Crystal; Symmetry; System; Method; Remark; Density of states within about 0.4 eV of the Fermi energy [states/eV per atom]
rocksalt ZrN; Fm-3m, no. 225; -; DFT (PBE); -; 0.333
PtSTe; Cm; -; DFT (PBE); -; 0.283
Mg5Al3; C2, no. 5; Cd atom occupying a Mg lattice site (CdMg) (site 3 of 3), 10% Cd; DFT-LDA; doubtful: the k-mesh, or the interpolation on it, may be too coarse; 0.382
TiNb2MoN4; P3m1, no. 156; neutral Nb antisite on the Mo site (NbMo), 32-atom cell; DFT (PBE); -; 0.410
R8 Ge; R-3; Sn substituting for Ge (site 1 of 2), 3.12% Sn; RPBE; -; 0.152
HfTi2N3; P2/m, no. 10; -; DFT (PBEsol); -; 0.406
TaNb2C3; P2/m, no. 10; -; DFT (r2SCAN); -; 0.332
PdNiSi2; Pmn2_1, no. 31; -; DFT (r2SCAN); -; 0.280